Computed values

- NaCoF₄ (P2₁/c): r2SCAN+U volume per atom 12.5 A^3/atom